Computed values

* KHg2TlAs2 (P21/m): r2SCAN+rVV10 density 8.62 g/cm³, cohesive energy 2.01 eV/atom, states at Fermi level 0.016 per eV per atom